Computed values

When the trigonal ordered In0.5Al0.5N(11-20) surface [P3m1, #156] (5.0 Å slab) is calculated with PBEsol, the ionization potential (IP) is 5.25 eV. When a sheet of In2SeS [R3m] (1 layer) is calculated with rVV10 (remark: doubtful), the ionization potential (IP) is 6.41 eV. We ran PBEsol on the (110) surface of HfSiO4 [F-43m] (8.7 Å film) and found that its ionization potential (IP) is 5.91 eV. We ran rev-vdW-DF2 on the (010) surface of GeSi3 [Imm2] (6.4 Å film, hydrogen-capped) and found that its ionization potential (IP) is 4.80 eV. We ran PBE on a (10-10)-oriented film of zinc oxide (roughly 11 Å in thickness, outermost Zn sites occupied by Cd) and found that its ionization potential (IP) is 5.06 eV. When the monoclinic ordered Ga0.5Al0.5N(010) surface [Cm, #8] (4.8 Å slab) is calculated with PBE0@PBE, the ionization potential (IP) is 6.72 eV. When the wurtzite cadmium oxide(10-10) surface (6.3 Å slab) is calculated with PBE+D3(BJ), the ionization potential (IP) is 5.89 eV. We ran PBE on the rhombohedral ordered Sn0.25Si0.25Ge0.5(11-20) surface [R3m, #160] (H-terminated 6.2 Å slab) and found that its ionization potential (IP) is 4.61 eV. We ran HSE06 on a 2D slab of monoclinic BiSbSeTe2 [P2/m, #10] (1L nanosheet) and found that its ionization potential (IP) is 5.45 eV. We ran LDA on the tetragonal gallium phosphate(100) surface [I-4, #82] (10.0 Å slab) and found that its ionization potential (IP) is 8.71 eV. As measured, SiO2 (amorphous) has an ionisation energy of 9.4 eV. When the (10-10) facet of quartz (silica) [P3_121, #152] (15.9 Å slab) is calculated with PBE, the ionization potential (IP) is 7.43 eV. We ran r2SCAN on the trigonal AlBN2(11-20) surface [P3m1, #156] (12.8 Å slab) and found that its ionization potential (IP) is 4.58 eV. When the Ruddlesden–Popper LiLaTiO4(100) surface (9.4 Å slab) is calculated with PBEsol+U, the ionization potential (IP) is 4.89 eV. When the trigonal MgCdZnO3(11-20) surface [P3m1, #156] (8.4 Å slab) is calculated with PBE, the ionization potential (IP) is 5.56 eV. When a neutral Sb antisite on the Bi site (SbBi) (site 1 of 2) in a sheet of Bi2InSbTe6 (20-atom host supercell) is calculated with PBEsol (remark: doubtful), the ionization potential (IP) is 5.26 eV. When the (110) surface of Cd3SeS2 [Cmc21] (12.6 Å film) is calculated with r2SCAN, the ionization potential (IP) is 6.25 eV. In experiments on KI (Fm-3m), the ionisation energy is 7.3 eV (photoemission threshold). When the cubic potassium iodide(001) surface [Fm-3m, #225] (17.5 Å slab) is calculated with PBE, the ionization potential (IP) is 5.72 eV. We ran PBE on a 2D slab of lead chloride iodide (remark: doubtful) and found that its ionization potential (IP) is 6.58 eV. We ran r2SCAN on the tetragonal In2GaP3(100) surface [I-4m2, #119] (8.1 Å slab) and found that its ionization potential (IP) is 5.43 eV. When a sheet of Mo2SeS2Te is calculated with PBEsol (remark: doubtful), the ionization potential (IP) is 5.09 eV. We ran PBEsol on a sheet of Al3GaN4 and found that its ionization potential (IP) is 5.41 eV. When a neutral Sb antisite on the Bi site (SbBi) (site 1 of 3) in a sheet of Bi3SbTe6 (20-atom host supercell) is calculated with PBEsol+D3, the ionization potential (IP) is 5.30 eV. When the chalcopyrite-type zinc tin antimonide(110) surface (6.7 Å slab) is calculated with HSE03, the ionization potential (IP) is 4.83 eV. We ran rev-vdW-DF2 on a 2D slab of rhombohedral GeBi2Te4 [R-3m, #166] (1L nanosheet) and found that its ionization potential (IP) is 5.37 eV.